DFT results

Q: What does ωB97M-V/SMD//B3LYP-D4 give for the aqueous cleavage of the Si-N bond of Si(NHSiH3)2F-NHSiH3 (a cluster model of silicon nitride) by water (helped by H2SO4) (3 further explicit waters, etchant at 1 mol/L, its parts already together, associative path) (remark: this method missed its lab check)?
A: The Gibbs energy at 25 °C of the sixth reaction intermediate (adduct) minus that of the separated reactants is -1.6 kJ mol⁻¹.